| formula | space group | case | method | vacuum work function [eV] |
|---|---|---|---|---|
| CuSnSb₂ (110) surface | No. 122 | 6.5 Å thick film | HLE17 | 5.6 |
| Zr₄AlC₂Sb (112̄0) surface | No. 187 | 5.0 Å thick film | PBEsol | 3.7 |
| ScRuIn | P-62m | (10-10) surface, 10.9 Å film | PBEsol | 4.3 |
| Ba₂AgIn₂ (010) surface | No. 12 | 7.8 Å thick film | PBEsol | 2.4 |
| Fe₂Rh₂Pt₅ (001) surface | No. 69 | 11.5 Å thick film | PBEsol | 5.3 |
| Co2Pt3 | I4/mmm | (110) surface, 3.8 Å film | r2SCAN | 5.3 |
| MnP-type rhodium monoarsenide (100) surface | - | 11.2 Å thick film | r2SCAN | 5.0 |
| YRh₂Sn (100) surface | No. 139 | 6.7 Å thick film | PBEsol | 3.7 |